Compound & Symmetry & Method & Shear modulus [GPa] & Young modulus [GPa] \\
\hline
Cu$_{3}$RhMg$_{2}$ & R$\bar{3}$m & DFT (r2SCAN) & 48 & 127 \\
low-temperature Li$_{3}$AsO$_{4}$ & - & r2SCAN+rVV10 & 41 & 104 \\
Hf3SnO8 & P-1 & r2SCAN+rVV10 & 80 & 212 \\
MnFeGa2 & I4/mmm & DFT (r2SCAN) & 56 & 145 \\
Zn2Sn2As3P & C2 & r2SCAN+rVV10 & 38 & 95 \\
AlGeTe3 & R-3 & r2SCAN+rVV10 & 18 & 45 \\
ZnSr$_{2}$Si & P2$_{1}$/m & DFT (r2SCAN) & 25 & 60 \\
KGeSb & P63mc & DFT (r2SCAN) & 19 & 47 \\
alpha-Al$_{4}$SiC$_{4}$ & - & DFT (r2SCAN) & 122 & 292 \\
Ca$_{12}$SeO$_{11}$F$_{12}$ & P1 & DFT (r2SCAN) & 36 & 94 \\
CuLi$_{2}$O$_{2}$ & C2/m & DFT (r2SCAN) & 54 & 137 \\
ZrHf$_{14}$MnO$_{32}$ & P1 & DFT (r2SCAN) & 100 & 261 \\